Simulation summary

We ran r²SCAN+rVV10 on Ba$_{2}$RuCuN [P4/mmm, #123] and found that its NN Ru–N separation is 1.89 Å, its NN Ba–N separation is 2.84 Å and its NN Ba–Cu separation is 3.41 Å.

When Ba4Te3Se [Cmmm] is calculated with r²SCAN+rVV10, the NN Ba–Se separation is 3.39 Å and the NN Ba–Te separation is 3.46 Å.

When Sr$_{2}$AgPtO$_{6}$ [P2$_{1}$/c, #14] is calculated with r2SCAN, the μ$_{0M}$ is 0.26 T and the P(E$_{F}$) is -100 %.

When Ba$_{2}$AmSbO$_{6}$ [R$\bar{3}$, #148] is calculated with r2SCAN, the electron effective mass for density of states calculations is 2.2 m_0, the effective DOS N$_{c}$ (T = 300 K) is 8e+19 cm^-3, the spacing of the two lowest conduction bands in the spin channel of the CBM is 2.69 eV, the energy separation to the opposite-spin conduction band minimum is 1.86 eV, the m$_{h}$ is 3.2 m_0 and the valence-band density-of-states effective mass is 4.9 m_0.

When Y$_{3}$Ni$_{6}$Ge$_{2}$ [Im$\bar{3}$m, #229] is calculated with r2SCAN, the electronic density of states at the Fermi level N(E$_{F}$) is 0.30 per eV per atom.

We ran r²SCAN+U on TiV$_{3}$O$_{8}$ [P1, #1] and found that its effective mass of electrons is 3.50 m_0.

When KNaAg$_{2}$I$_{4}$ [I222, #23] is calculated with r²SCAN+rVV10, the b-axis hole mass m$_{h}$,b is 0.38 m_0, the hole effective mass along a is 0.56 m_0 and the hole effective mass along [001] is 1.0 m_0.

We ran r²SCAN+rVV10 on Rb$_{2}$(N$_{3}$)I [P4/mbm, #127] and found that its bulk-to-shear modulus ratio is 1.65, its P-wave velocity V$_{P}$ is 3.10 km/s, its transverse elastic wave velocity v$_{t}$ is 1.80 km/s, its Debye sound velocity v$_{D}$ is 1.99 km/s, its T$_{D}$ is 202 K and its κ$_{L}$,min is 0.43 W/(m·K).